DFT results

When scandium-doped wurtzite AlN (50% of cation sites) ((0001) film, +2% biaxial strain, one Al<sub>24</sub>Sc<sub>24</sub>N<sub>48</sub> SQS) is calculated with DFT-r2SCAN (remark: not checked against measurements), the static permittivity perpendicular to c (at fixed strain) is 10.66 and the static permittivity along c (at fixed strain) is 23.27.

We ran DFT (LDA) on calcium- and titanium-codoped wurtzite AlN, with 12.5% and 12.5% of cation sites occupied, respectively (zero external stress, random alloy modelled by one Al<sub>36</sub>Ca<sub>6</sub>Ti<sub>6</sub>N<sub>48</sub> SQS) and found that its static permittivity perpendicular to c (at fixed strain) is 10.08 and its static permittivity along c (at fixed strain) is 12.27.

When scandium-doped wurtzite AlN (4.17% of cation sites) (zero external stress, random alloy modelled by one Al<sub>46</sub>Sc<sub>2</sub>N<sub>48</sub> SQS) is calculated with DFT (LDA), the static permittivity perpendicular to c (at fixed strain) is 8.28 and the static permittivity along c (at fixed strain) is 9.93.

When wurtzite GaN with B on 2.08% of the cation sites (stress-free, one quasi-random Ga47BN48 cell) is calculated with DFT (LDA) (remark: not checked against measurements), the static permittivity perpendicular to c (at fixed strain) is 9.76 and the static permittivity along c (at fixed strain) is 10.73.

We ran r²SCAN+rVV10 on wurtzite AlN with La on 8.33% of the cation sites ((0001) film at +2% biaxial strain, one quasi-random Al44La4N48 cell) (remark: not checked against measurements) and found that its static permittivity perpendicular to c (at fixed strain) is 9.85 and its static permittivity along c (at fixed strain) is 11.80.

When magnesium- and vanadium-codoped wurtzite AlN, with 25% and 12.5% of cation sites occupied, respectively (zero external stress, random alloy modelled by one Al<sub>30</sub>Mg<sub>12</sub>V<sub>6</sub>N<sub>48</sub> SQS) is calculated with r²SCAN+rVV10 (remark: the gap is narrow, which makes responses unsure), the static permittivity perpendicular to c (at fixed strain) is 10.02 and the static permittivity along c (at fixed strain) is 12.76.

We ran DFT-PBEsol on lutetium-doped wurtzite AlN (8.33% of cation sites) ((0001) film, +2% biaxial strain, one Al<sub>44</sub>Lu<sub>4</sub>N<sub>48</sub> SQS) (remark: not checked against measurements) and found that its static permittivity perpendicular to c (at fixed strain) is 9.06 and its static permittivity along c (at fixed strain) is 11.32.

We ran DFT-PBEsol on yttrium-doped wurtzite AlN (33.3% of cation sites) ((0001) film, -2% biaxial strain, one Al<sub>32</sub>Y<sub>16</sub>N<sub>48</sub> SQS) (remark: not checked against measurements) and found that its static permittivity perpendicular to c (at fixed strain) is 10.88 and its static permittivity along c (at fixed strain) is 13.28.